First-principles data

ordered HfTe1.25S0.75 (Cm) / r2SCAN+D3(BJ)-ATM (remark: doubtful: it includes the strain energy of another functional's geometry) / energy of mixing from HfS2 and HfTe2 in the P-3m1 structure 23.93 meV/atom